Crystal; Symmetry; Theory; Result
Ba5V3O12F apatite; -; r²SCAN; "electrons per atom (filled shells, Ba 5p) 5.9; band centre from the valence band top (filled shells, Ba 5p) -9.75 eV; electrons per atom (filled shells, V 3d) 3.0; band centre from the valence band top (filled shells, V 3d) -2.45 eV; electrons per atom (filled shells, O 2p) 5.0; band centre from the valence band top (filled shells, O 2p) -1.41 eV"
TlUSbO6; Imma; r²SCAN; "electrons per atom (filled shells, O 2p) 4.7; band centre from the valence band top (filled shells, O 2p) -2.21 eV"